Compound	Symmetry	Case	Method	Result
AsHLi₄	No. 88	-2.25% [001] uniaxial strain	GGA-PBEsol	lowest zone-center optical phonon frequency (negative if imaginary) 82.94 1/cm; average ε∞ 7.452; n_avg (long-wavelength limit, mean over directions) 2.730
AsTe	No. 225	(001)-plane biaxial strain: +1%, cell clamped out of plane	GGA-PBEsol	lowest zone-center optical phonon frequency (negative if imaginary) 142.9 1/cm
AlAsScV	No. 6	-	PET-OMat-S (machine-learned potential)	lowest zone-center optical phonon frequency (negative if imaginary) 77.05 1/cm
BiSbSe2Te	-	sheet, +2% biaxial strain in its plane	DFT-LDA	lowest zone-center optical phonon frequency (negative if imaginary) 48.02 1/cm
Se₂Ta	No. 194	+1.5% biaxial strain parallel to (0001)	PBE+D3(BJ)	lowest zone-center optical phonon frequency (negative if imaginary) 18.44 1/cm
O₄SiTi	No. 216	-	AM05	lowest zone-center optical phonon frequency (negative if imaginary) 22.19 1/cm; average ε∞ 2.598; n_avg (long-wavelength limit, mean over directions) 1.612; extraordinary minus ordinary refractive index 0.000
GaAlSb2	R3m	+2% biaxial strain in the (0001) plane	GGA-PBEsol	lowest zone-center optical phonon frequency (negative if imaginary) 43.46 1/cm
Re₂W	No. 69	-	GGA-PBEsol	lowest zone-center optical phonon frequency (negative if imaginary) -35.47 1/cm
Ge₃Si	No. 115	(001)-plane biaxial strain: +3.6%, cell clamped out of plane	GGA-PBEsol	lowest zone-center optical phonon frequency (negative if imaginary) 87.29 1/cm
HfO₈SiSn₂	No. 10	-	SevenNet-l3i5 (machine-learned potential)	lowest zone-center optical phonon frequency (negative if imaginary) 87.73 1/cm
layered α-AlLiO₂	-	-1% biaxial strain parallel to (0001)	GGA-PBEsol	lowest zone-center optical phonon frequency (negative if imaginary) 266.0 1/cm; average ε∞ 3.098
AsGa₄P₂Sb	No. 6	-	PET-OMat-S+D3(BJ) (machine-learned potential)	lowest zone-center optical phonon frequency (negative if imaginary) 37.18 1/cm